DFT results

At the HSE06 on r2SCAN geometries level, an O atom (bonded to 4 In; 3.64 Å from the defect) at an O vacancy holding two H (charge +2; as one H on metal and a hydroxyl; the missing O was bonded to 2 In and 1 Ga; nearest metals Ga at 1.8 Å, In at 2.0 Å, In at 2.3 Å, In at 3.2 Å and In at 3.5 Å) in amorphous multicomponent oxide with In, Ga and Zn cations in a mole ratio of 10:1:1 (remark: such values missed their lab check; a learned potential made the glass) shows a quadrupole coupling C_Q of ¹⁷O of 1.71 MHz. According to LAK on r2SCAN geometries, an O atom (bonded to 4 In; 2.66 Å from the defect) at interstitial H (charge -1; as H on metal; nearest metals In at 1.9 Å, In at 2.1 Å, In at 2.9 Å, In at 3.3 Å and In at 3.4 Å) in a-In2O3 (remark: such values missed their lab check; a learned potential made the glass; usually not the lowest form at this charge) has a quadrupole coupling C_Q of ¹⁷O of 1.88 MHz.